Simulation summary

Within HSE06+SOC, free holes in rhombohedral WYN₃ (#161) is found to have a 300 K Seebeck coefficient when doped to 1e+18 carriers per cubic centimeter of 676 μV K⁻¹, a 300 K Seebeck coefficient when doped to 1e+19 carriers per cubic centimeter of 479 μV K⁻¹, a 300 K Seebeck coefficient when doped to 1e+20 carriers per cubic centimeter of 287 μV K⁻¹ and a 300 K Seebeck coefficient when doped to 1e+21 carriers per cubic centimeter of 129 μV K⁻¹.
Within r2SCAN+SOC, electrons in Ba3Sr3As4P2 (P-62m) (remark: The undoped crystal's own electrons and holes change the coefficient by 10 μV/K or more up to 10¹⁸ per cm³ at 600 K and up to 10¹⁹ at 900 K, and the second set's often at heavier doping and lower temperature too. Those values hang on the gap, and on giving electrons and holes the same relaxation time. r2SCAN usually makes a gap too narrow. HSE06 gives these bands a gap of 0.87 eV) is found to have a 300 K Seebeck coefficient when doped to 1e+18 carriers per cubic centimeter of -416 μV K⁻¹, a 300 K Seebeck coefficient when doped to 1e+19 carriers per cubic centimeter of -226 μV K⁻¹, a 300 K Seebeck coefficient when doped to 1e+20 carriers per cubic centimeter of -85 μV K⁻¹ and a 300 K Seebeck coefficient when doped to 1e+21 carriers per cubic centimeter of -36 μV K⁻¹.
Free holes in rhombohedral ZrCaN₂ (#166) was studied in r2SCAN+SOC (remark: The undoped crystal's own electrons and holes change the coefficient by 10 μV/K or more up to 10¹⁸ per cm³ at 900 K, and the second set's often at heavier doping and lower temperature too. Those values hang on the gap, and on giving electrons and holes the same relaxation time. r2SCAN usually makes a gap too narrow. HSE06 gives these bands a gap of 1.38 eV), where its 300 K Seebeck coefficient when doped to 1e+18 carriers per cubic centimeter equals 467 μV K⁻¹, its 300 K Seebeck coefficient when doped to 1e+19 carriers per cubic centimeter equals 276 μV K⁻¹, its 300 K Seebeck coefficient when doped to 1e+20 carriers per cubic centimeter equals 115 μV K⁻¹ and its 300 K Seebeck coefficient when doped to 1e+21 carriers per cubic centimeter equals 37 μV K⁻¹.
Within HSE06+SOC, electrons in Mg2V2O7 (C2/c) is found to have a 300 K Seebeck coefficient when doped to 1e+18 carriers per cubic centimeter of -728 μV K⁻¹, a 300 K Seebeck coefficient when doped to 1e+19 carriers per cubic centimeter of -529 μV K⁻¹, a 300 K Seebeck coefficient when doped to 1e+20 carriers per cubic centimeter of -331 μV K⁻¹ and a 300 K Seebeck coefficient when doped to 1e+21 carriers per cubic centimeter of -134 μV K⁻¹.
Within r2SCAN+SOC, CB electrons in trigonal In₂Se₃ (#164) (remark: The undoped crystal's own electrons and holes change the coefficient by 10 μV/K or more up to 10¹⁸ per cm³ at 300 K, up to 10¹⁹ at 600 K and up to 10²⁰ at 900 K, and the second set's often at heavier doping and lower temperature too. Those values hang on the gap, and on giving electrons and holes the same relaxation time. r2SCAN usually makes a gap too narrow. HSE06 gives these bands a gap of 0.60 eV) is found to have a 300 K Seebeck coefficient when doped to 1e+18 carriers per cubic centimeter of -406 μV K⁻¹, a 300 K Seebeck coefficient when doped to 1e+19 carriers per cubic centimeter of -231 μV K⁻¹ and a 300 K Seebeck coefficient when doped to 1e+20 carriers per cubic centimeter of -79 μV K⁻¹.
Free holes in orthorhombic Rh₂SrB₂ (#70) was studied in r2SCAN+SOC (remark: The undoped crystal's own electrons and holes change the coefficient by 10 μV/K or more up to 10²¹ per cm³ at 300 K, up to 10²¹ at 600 K and up to 10²¹ at 900 K, and the second set's often at heavier doping and lower temperature too. Those values hang on the overlap, and on giving electrons and holes the same relaxation time. r2SCAN can close a real gap. HSE06 gives these bands no gap), where its 300 K Seebeck coefficient when doped to 1e+18 carriers per cubic centimeter equals 13 μV K⁻¹, its 300 K Seebeck coefficient when doped to 1e+19 carriers per cubic centimeter equals 13 μV K⁻¹, its 300 K Seebeck coefficient when doped to 1e+20 carriers per cubic centimeter equals 13 μV K⁻¹ and its 300 K Seebeck coefficient when doped to 1e+21 carriers per cubic centimeter equals 17 μV K⁻¹.
Within HSE06+SOC, CB electrons in monoclinic NaBr·2H₂O (#14) is found to have a 300 K Seebeck coefficient when doped to 1e+18 carriers per cubic centimeter of -383 μV K⁻¹, a 300 K Seebeck coefficient when doped to 1e+19 carriers per cubic centimeter of -194 μV K⁻¹ and a 300 K Seebeck coefficient when doped to 1e+20 carriers per cubic centimeter of -59 μV K⁻¹.
Within r2SCAN+SOC, CB electrons in stannite GaZn₂CuSe₄ is found to have a 300 K Seebeck coefficient when doped to 1e+18 carriers per cubic centimeter of -216 μV K⁻¹, a 300 K Seebeck coefficient when doped to 1e+19 carriers per cubic centimeter of -73 μV K⁻¹ and a 300 K Seebeck coefficient when doped to 1e+20 carriers per cubic centimeter of -21 μV K⁻¹.